Within WC, SrTl in Pm$\bar{3}$m is found to have a density of states within about 0.2 eV of the Fermi energy of 0.610 states/eV per atom and a mean Fermi speed of 7.551 10⁵ m/s.

As measured, LiTaO3 (R3c) has a band gap of 4.7 eV. LiTaO$_{3}$ (lithium metatantalate) in Cmcm was studied in AM05, where its computed electronic band gap equals 3.7 eV.

LiNbO3-type ZnGeO3 in R3c (-2% biaxial strain in the (10-10) plane) was studied in rigid-ion Morse (force field), where its mean atomic volume equals 9 A^3/atom.

Within r²SCAN, SrNbO3 in Pm-3m (on the lattice of SrTiO3) (remark: without LO-TO splitting) is found to have a top zone-centre optical mode of 766 cm-1.